First-principles data

When nickel stannate in R3c, rhombohedral (temperature: 300) is calculated with r2SCAN+U (remark: without scattering by spins), the lattice thermal conductivity along the most conductive direction at 300 K (BTE, r2SCAN+U) is 22.26 W/(m·K), the directionally averaged isotopically pure lattice thermal conductivity κ_lat at 300 K from the Boltzmann transport equation with r²SCAN+U is 20.45 W/(m·K), the lattice thermal conductivity along the a axis at 300 K from the Boltzmann transport equation with r2SCAN+U is 18.85 W/(m·K), the r2SCAN+U phonon thermal conductivity in the b direction at 300 K from the Boltzmann transport equation is 18.85 W/(m·K) and the κL along c at 300 K (r2SCAN+U, phonon BTE) is 22.26 W/(m·K).